Simulation summary

finite-field PBEsol run on GaAs(110) surface with each top-layer Ga capped by one OH and each top-layer As by one H, those unreacted O-H bonds that were held in place (2 per cell) around the step O-H* + SiMe3(NMe2) → O-SiMe3* + HNMe2, simulation cell of 1.4 nm² (remark: not checked against measurements; each bond is taken as a local mode) finished: summed IR stretch intensity (before the step, E ⊥ surface) = 18 km/mol
RPBE//r²SCAN+rVV10 run on amorphous Si3N4 with F and NH surface densities of 4.3 and 4.3 nm⁻², respectively, etch step (*N)2(*NH)SiF + HF(g) + HF(g) → (*N)2SiF2···*NH2 + HF(g) (HF adding across the Si-N back bond (to *NH), with a second HF as the proton's relay), reactive Si (initial bond lengths to F, N, N, N of 1.59, 1.69, 1.80, 1.84 Å), 1.16 nm² supercell (remark: not checked against measurements; one patch of a glass that a learned potential made; one site of one small amorphous model; the surface is metastable, as it has a lower form) finished: E(slab with both reactants co-adsorbed) − E(slab) − ΣE(isolated molecules) = -0.56 eV
RPBE//rev-vdW-DF2 run on Al(N(CH3)2)Cl2 adsorbed on Al/Cu-terminated η2-CuAl(001) (axes b < c < a) (remark: the same calculation in rev-vdW-DF2 missed its lab check) finished: adsorption energy E_ads (negative = bound) = -1.49 eV, formation energy (reference states: Al(s), CH4(g), NH3(g), HCl(g), H2(g)) = -1.47 eV
LAK on r²SCAN geometries run on amorphous In-Zn oxide (In:Zn = 5:1), O atom (neighbours In at 2.12 Å (which has 6 O), In at 2.19 Å (5 O), In at 2.23 Å (6 O), In at 2.23 Å (5 O); 2.9 Å from the defect) at an O vacancy holding one H (charge +1; as H on metal; the missing O was bonded to 3 In; nearest metals In at 2.0 Å, In at 2.0 Å, In at 2.2 Å, Zn at 3.3 Å and In at 3.6 Å) (remark: such values missed their lab check; a learned potential made the glass) finished: ¹⁷O quadrupolar coupling constant C_Q = -2.50 MHz, EFG asymmetry parameter η = 0.46
HSE06 on r²SCAN geometries run on InGaZnO4:Mn (R3m, 11.1% substitution on the In site, [Mn] = 1.4×10²¹ cm⁻³), layered Ga/Zn ordering, periodically repeated neutral impurities, r2SCAN lattice of the pure host crystal, spin-orbit coupling not included (remark: not checked against measurements; other states lie between the host-like edges) finished: theoretical energy gap change due to doping, between the band edges of host character = 0.080 eV, theoretical minimum filled-to-empty band gap E_gap of the doped material across the Brillouin-zone sampling points = 2.301 eV
RPBE + transition-state theory with a kT/h prefactor run on Si dangling bond with three Si back-bonds in the near-interface region of Si(001) covered by HfO2, 0.7 Å into the Si from interface 2, the lower (001) face of Si against HfO2, total charge 0, reaction: Si-H + NH3 → Si-NH2 + H2 (remark: one path at one site in one model; an end point may not be fully relaxed; more than one step, with one saddle converged; not checked against measurements) finished: log₁₀ of the forward reaction rate (s⁻¹) including zero-point energy at 125 °C = 0.4, log₁₀ of the forward reaction rate (s⁻¹) including zero-point energy at 400 °C = 5.7
optB86b-vdW on r²SCAN geometries run on niobium diboride [P6/mmm, no. 191], interstitial chromium (Cr(i)) diffusion (remark: not checked against measurements) finished: migration barrier within the (001) plane = 1.38 eV, barrier to long-range 3D migration = 2.40 eV, solution energy at the highest saddle point, relative to bulk Cr = 8.27 eV, energy of the true interstitial relative to the lowest-energy configuration, in which it occupies a host site = 1.32 eV, diffusion barrier between interstitial sites, excluding paths that rest on a host atom's site = 0.06 eV
r²SCAN run on ZrC [Fm-3m], Cd on Zr's site finished: Bader charge on Cd = 0.83 e, local magnetic moment on Cd = 0 Bohr magnetons, Ω_rel = 2.8 Å³, shortest Cd-C interatomic distance = 2.47 angstrom
DD-PBE0 on HSE06 geometries run on diamond cubic silicon [Fd-3m, no. 227], Zn(Si)–S(Si), charge +1, spin 1/2, about Cs symmetry, nucleus: Si with 4 Si at 2.35 to 2.36 Å, 3.81 Å from the atom with the most spin, mean of 2 alike, the higher in isotropic coupling's size of 2 such (remark: probably depends on the cell's size) finished: local spin population from Voronoi analysis = 0.018 electrons
r²SCAN+rVV10 run on H/Ru(0001) (1 ML, fcc hollow), O atom (bonded to C and Si; one of 3 alike) of intact adsorbed (3-aminopropyl)triethoxysilane, surface concentration Γ = 0.63 nm⁻² (remark: at best metastable, as a reacted form is lower) finished: bond length d(O-C) = 1.43 angstrom, bond length d(O-Si) = 1.63 angstrom, vertical offset Δz from the highest non-H atom of the pre-adsorption surface = 6.4 angstrom
r²SCAN-D4//ωB97X-D3(BJ) run on gas-phase insertion reaction of SiHCl with Sn(CH3)4 giving Sn(SiHClCH3)(CH3)3 (remark: the same calculation in ωB97M-V missed its lab check on activation energies) finished: H(TS) − H(separated reactants) at 298 K on the singlet (S = 0) surface = -8.6 kJ/mol
HSE06 run on zinc-blende InP [F-43m], C on P's site next to Cd on In's site, charge -1, spin 1/2, about C3v symmetry, nucleus: In with 1 C at 2.23 Å and 3 P at 2.59 to 2.61 Å, 2.23 Å from the atom with the most spin, mean of 3 alike finished: local spin population from Voronoi analysis = -0.004 electrons, s-orbital spin population in the atom's PAW sphere = -0.007 electrons, PAW-sphere p spin population of the atom = -0.008 electrons, d-projected spin magnetization within the atom's PAW sphere = 0.016 electrons
r²SCAN + defect scattering theory run on WAl5 [P6322, no. 182], V(Al)–N(i), vacancy on the 2b Al site, in a hole beside the vacant site (remark: not checked against measurements; only the initial slope, as a whole at.% may add far less; probably only metastable against splitting into two defects) finished: direction-averaged residual resistivity per atomic percent in the dilute limit = 39.3 μΩ cm per at.%, dρ_0,a/dc (c → 0) = 35.8 μΩ cm per at.%, c-axis residual resistivity per atomic percent in the dilute limit = 46.3 μΩ cm per at.%
r²SCAN run on zircon-type ZrSiO4, P(Si), total magnetic moment 1 μB for q = -2 and 0 μB for q = -3, metastable configuration at q = -2 (remark: it has rearranged away from the named sites; one charge is never the lowest (negative U); this method missed its lab check) finished: transition level ε(2-/3-) measured from the VBM = 4.20 eV, transition level ε(2-/3-) measured down from the CBM = 1.03 eV
r²SCAN+rVV10 with PBEsol's Born charges and ε∞ run on anatase TiO2 with 4 Ti replaced by Sb and 1 Ti vacancy per 12 f.u., most stable of the configurations tested, unstressed P1 structure, axes as in ideal anatase with a ≤ b, single-domain constant-strain values at 0 K (remark: this method missed its lab check) finished: mean static relative permittivity = 20.1, static relative permittivity along the a axis = 24.4, static κ along the b axis = 20.3, static ε_r along c = 15.7
r²SCAN run on 4H-silicon carbide [P63mc, no. 186], Mg(Si)–Mg(Si), h and k Si sites, moment 2 μB for q = 0 and 3 μB for q = -1, metastable structure for q = 0 (remark: may be a broken-symmetry spin state; the spin is unsure) finished: mass-weighted lattice relaxation ΔQ between the 0 and -1 charge states = 0.87 amu^½ Å, max. atomic displacement, 0/-1 = 0.07 angstrom
r²SCAN+rVV10 run on amorphous-phase TeO2, reaction Te-O + H2O → Te-OH + H-O of one molecule with one Te-O bond, one typical bond, r = 2.13 Å, θ(Te–O–Te) = 132°, nearest neighbors of attacked Te: 4 O, of leaving O: 2 Te (remark: barely checked against measurements; a learned potential made the glass; probably about 0.2 eV too low, to judge by coupled cluster on molecules) finished: transition state energy E_TS (referenced to the free gas and pristine glass) = 1.03 eV
r²SCAN run on rhodium metal [Fm-3m, no. 225], brittle cleavage on a (111) plane containing an interstitial hydrogen layer, H coverage 8.0 atoms nm⁻² or 1 per 2 primitive 1×1 cells, no net cell charge, cleavage through a 2.19 Å interlayer gap (remark: not checked against measurements) finished: relaxed work of separation W_sep (both surfaces combined) = 3.49 J/m2
r²SCAN ΔSCF on r²SCAN+rVV10 geometries run on bare Ir(111) surface, surface Ir atom (bonded to 9 Ir, and to C of the adsorbate; 0.1 Å above the adsorbate-free surface's top heavy atom) beside reacted MgCp2 (split into C5H5Mg (on Ir) and C5H5 (on Ir)), surface concentration Γ = 0.98 nm⁻² (remark: its lab check passed, but had no case like this; other products may be lower) finished: Ir 4f7/2 core-level binding energy relative to E_F (calibrated against one experimental peak) = 60.51 eV, Ir 4f7/2 relative binding energy (substrate line set to zero) = -0.30 eV, initial-state term of ΔE_B(Ir 4f7/2) relative to the substrate line = -0.41 eV, final-state (screening) contribution to the Ir 4f7/2 binding energy shift from the substrate line = 0.11 eV
r²SCAN on HSE06 geometries run on bixbyite indium(III) oxide [Ia-3, no. 206], Mg(In)–Ge(In), charge +1, spin 1/2, on the In site with 6 O at a mean 2.18 Å and the In site with 6 O at a mean 2.19 Å, about C1 symmetry, nucleus: In with 6 O at 2.14 to 2.27 Å, 4.59 Å from the atom with the most spin (remark: a lower, rearranged state exists) finished: NQCC of ¹¹⁵In = 101 MHz, local spin population from Voronoi analysis = 0.002 electrons
r²SCAN run on zinc-blende GaP [F-43m], Cd on Ga's site next to Si on Ga's site, charge 0, Cs symmetry, local vibrational mode: the highest of 3, mainly a stretch of P-Si finished: harmonic vibrational frequency = 478 1/cm, harmonic frequency calculated in the 64-atom host supercell with one k-point = 476 1/cm, harmonic LVM frequency ω with ³⁰Si instead of ²⁸Si as the defect Si atom = 469 1/cm
LAK on r²SCAN geometries run on amorphous oxide of In and Zn in the atomic ratio 2:1, In atom (bonded to 6 O; 3.62 Å from the defect) at interstitial H (charge -1; as H on metal; nearest metals In at 1.7 Å, Zn at 1.8 Å, In at 2.1 Å, In at 3.3 Å and In at 3.4 Å) (remark: such values missed their lab check, which had only other elements; a learned potential made the glass; usually not the lowest form at this charge; the sign means little, as η is near 1) finished: C_Q (e²qQ/h) of ¹¹⁵In = 222 MHz
HSE06 ΔSCF on r²SCAN+rVV10 geometries run on hydroxylated wurtzite ZnO(0001) surface with 5.6 OH per nm² in bridge sites, C atom (in C5H13InNO; bonded to 3 H and N; one of 2 alike) of the adsorbed product of the step O-InMe(dmp)* + H2O → O-In(OH)(dmp)* + CH4 (earlier: InMe2(dmp) binds at O-H and loses Me as CH4; dmp = 3-dimethylaminopropyl), surface concentration Γ = 0.92 nm⁻² (remark: not checked against measurements; the slab has an unscreened polarization field; the product may have lower forms) finished: core-level C 1s binding-energy shift (relative to C bonded to 3 H and N in gaseous InMe2(dmp)) = -2.32 eV
optB86b-vdW on r²SCAN geometries run on dinickel silicide [Pnma, no. 62], silver diffusing by the vacancy mechanism, substitutional on the Ni site, paired with a Ni vacancy, b < a < c setting (remark: not checked against measurements) finished: solute–vacancy binding enthalpy at 0 K (positive when the pair is bound) = 0.21 eV
harmonic transition-state theory on optB88-vdW//rev-vdW-DF2 run on reaction Co(Me-amd)2* → Co(CH3NC(CH3)NCH2)(Me-amd)* + H* on Co/Si-terminated CoSi(100) precovered with 2.6 Me-amd per nm², 1.56 nm² cell, Me-amd: N,N'-dimethylacetamidinate (remark: the same calculation in rev-vdW-DF2 missed its lab check on clean surfaces' barriers; the surface itself rearranges; the layer rearranges into a higher form than its reference, and a lower one may exist; any barrier to entering the layer is left out; may be too fast, as any rise to the separated fragments isn't counted) finished: log₁₀ of the reaction probability per gas-surface collision at 300 °C, without blocking by the layer = -6.0
r²SCAN run on titanium disilicide [Cmcm, no. 63], He(i), lowest-energy site, He coordinated by 5 Si, relative to He gas (remark: not checked against measurements) finished: E_sol (no ZPE) = 4.10 eV, heat of solution with zero-point correction = 4.23 eV
DD-PBE0 on HSE06 geometries run on monoclinic hafnia [P21/c, no. 14], Zr(Hf)–Ta(Hf), charge -1, spin 1, about C1 symmetry, nucleus: Zr with 7 O at 2.06 to 2.29 Å, part of the defect, 3.33 Å from the atom with the most spin (remark: hardly checked against measurements for such a metal; the isotropic part lacks core polarization) finished: Zr-91 spin-dipolar hyperfine constant A_dip (A∥ = A_iso + 2A_dip) = 0.96 MHz
r²SCAN+rVV10 run on amorphous-phase Nb2O5, one triplet O2 molecule, at rest in the lowest-energy site of one cell, centered 2.83 Å from the nearest atom of the pristine glass, shortest contact O–Nb 2.82 Å (remark: a learned potential made the glass; the search can miss sites where the gas takes an electron or reacts) finished: highest harmonic normal-mode frequency of the gas species with the glass network fixed = 1630 1/cm, 2nd highest harmonic frequency of the guest (host atoms fixed) = 160 1/cm, 3rd highest harmonic vibrational wavenumber of the guest in the rigid glass = 110 1/cm, 4th largest harmonic wavenumber of the guest species with the host immobilized = 100 1/cm, 5th largest harmonic wavenumber of the guest species with the host immobilized = 80 1/cm, 6th largest harmonic wavenumber of the guest species with the host immobilized = 50 1/cm
binary-encounter-Bethe (BEB) theory on Hartree-Fock orbitals with an ωB97M-V threshold run on gaseous ZrH(iPr)3, name: hydridotriisopropylzirconium (remark: not checked against measurements) finished: total electron impact ionisation cross-section at 50 eV = 28.5 Å², total electron impact ionisation cross-section at 70 eV = 30.0 Å², total electron impact ionisation cross-section at 100 eV = 29.0 Å², total electron impact ionisation cross-section at 200 eV = 22.7 Å², total electron impact ionisation cross-section at 500 eV = 13.2 Å², total electron impact ionisation cross-section at 1000 eV = 7.98 Å²
HSE06-D3(BJ)//r²SCAN+rVV10 run on α-AlF3(01-12) at the hexacoordinated surface site, reaction Al* + 3 F* + THF(g) → Al vacancy + AlF3(THF)(g) at a top Al atom (originally bonded to 6 F), cell area 1.92 nm² (remark: not checked against measurements) finished: overall reaction energy, normalised to the number of atoms removed = 3.62 eV
r²SCAN+rVV10 run on amorphous-phase GeS2, reaction S-S + CH3OH → S-OCH3 + H-S of one molecule with one S-S bond, at one 2.06 Å bond picked as typical, with the attacked S bonded to 1 S and 1 Ge, and the leaving S to 2 S at an angle of 107° to the bond (remark: barely checked against measurements; a learned potential made the glass; probably about 0.2 eV too low, to judge by coupled cluster on molecules) finished: transition state energy E_TS (referenced to the free gas and pristine glass) = 2.93 eV, E_a (from the molecule's lowest state next to the bond) = 3.47 eV
LAK on r²SCAN geometries run on amorphous indium gallium zinc oxide with an atomic ratio of In:Ga:Zn = 3:1:1, In atom (bonded to 6 O; 3.50 Å from the defect) at an O vacancy holding two H (charge +2; as one H on metal and a hydroxyl; the missing O was bonded to 1 In and 2 Ga; nearest metals Ga at 1.9 Å, Ga at 2.2 Å, In at 2.8 Å, In at 3.4 Å and In at 3.5 Å) (remark: such values missed their lab check, which had only other elements; a learned potential made the glass) finished: C_Q (e²qQ/h) of ¹¹⁵In = 146 MHz